DFT results

## CuHgSCl [Pmma]
DFT-HSE06 results
computed minimum direct band gap: 2.17 eV